{"compound": "Au3InO6", "space_group": "C2/m", "method": "r²SCAN", "ρ [g/cm³]": 9.61, "formation energy with respect to competing phases [meV atom⁻¹]": 13, "cohesive energy [eV per atom]": 3.56}
{"compound": "ZnGa2GeN4", "space_group": "Pmn2_1", "method": "r²SCAN", "volume [A^3/atom]": 11.4}
{"compound": "stannite Cu2ZnSiTe4", "space_group": "I-42m", "system": "temperature: 600, bands: hse06, carriers: electrons, doping: 19", "method": "phonons at Γ and the response to a field (r2SCAN)", "total (electronic + ionic) dielectric constant passed to AMSET": 12.9, "effective polar optical phonon energy [meV]": 24}
{"compound": "TlNbI3BrCl2", "space_group": "P1", "system": "(01-1) surface", "method": "r2SCAN+rVV10", "surface energy γ [J/m^2]": 0.17}
{"compound": "Y2Bi12O14(TeO3)4Te2S", "space_group": "Fmm2", "system": "(100) surface", "method": "r2SCAN+rVV10", "IP [eV]": 3.86}
{"compound": "KTe2", "space_group": "C2/c", "method": "r2SCAN+rVV10", "ρ [g/cm³]": 4.28, "formation energy with respect to competing phases [meV atom⁻¹]": 38, "cohesive energy [eV per atom]": 2.64, "DOS at the Fermi level [per eV per atom]": 0.02}
{"compound": "gallium oxide chloride", "space_group": "Pca2_1", "system": "(010) surface", "method": "r2SCAN+rVV10", "IP [eV]": 8.35}
{"compound": "YBe2(BO3)2(OH)", "space_group": "C2", "method": "r2SCAN+rVV10", "ρ [g/cm³]": 3.12, "formation energy with respect to competing phases [meV atom⁻¹]": 52, "cohesive energy [eV per atom]": 6.46}
{"compound": "LaAsSe", "space_group": "Pnma", "method": "r²SCAN", "rigidity modulus [GPa]": 41, "modulus of elasticity [GPa]": 103}
{"compound": "iron dioxide", "space_group": "I-42d", "method": "r2SCAN+U", "largest atomic magnetic moment [μ_B]": 2.98, "magnetisation μ_0M [T]": 0.00, "lowest energy among non-FM spin configurations, referenced to FM [meV per magnetic atom]": -148}
{"compound": "barium cobalt arsenate", "space_group": "R-3", "method": "r2SCAN+U", "remark": "the magnetic order is undecided", "largest atomic magnetic moment [μ_B]": 2.62, "magnetisation μ_0M [T]": 0.41, "lowest energy among non-FM spin configurations, referenced to FM [meV per magnetic atom]": 0.0, "lab value": "ordered moment 2.9 μB (single crystal, for Co, 4.2 K, helimagnetic, moments in (001) plane, neutron diffraction)"}
{"compound": "VO2F", "space_group": "P21/c", "method": "HSE06, on the structure from r2SCAN", "high-frequency dielectric constant (HSE06)": 3.68}
{"compound": "Pb2TiO4", "space_group": "P42/mbc", "method": "r2SCAN with independent particles and HSE06's gap", "Abbe number": 11.8, "variation of the optical absorption onset with polarisation [eV]": 0.02, "ε_∞ (IPA)": 5.59, "photovoltaic efficiency limit for an absorber thickness of 500 nm [%]": 3.8, "absorption coefficient at 589 nm [per μm]": 0.00}
{"compound": "RbCa2Y3In2Te8", "space_group": "C2/m", "system": "temperature: 300", "method": "Boltzmann equation in r2SCAN", "r2SCAN BTE lattice thermal conductivity at 300 K, averaged over x, y and z [W/m-K]": 1.39, "r2SCAN BTE phonon thermal conductivity κ_ph in the direction of poorest heat conduction at 300 K [W/m-K]": 1.21, "max/min LTC anisotropy at 300 K (DFT-r2SCAN + BTE)": 1.28, "average frequency-normalised phonon broadening at 300 K at the r2SCAN level [%]": 2.9, "ratio of coherence conductivity κ_c to total lattice thermal conductivity κ_L at 300 K (BTE with the r2SCAN functional) [%]": 16.21}
{"compound": "ordered Mg0.5Cd0.5As2", "space_group": "F222", "method": "r2SCAN+rVV10", "rigidity modulus [GPa]": 20, "modulus of elasticity [GPa]": 53}
{"compound": "V5P3N", "space_group": "P63/mcm", "method": "r²SCAN", "magnetization M [μ_B/atom]": 0.00}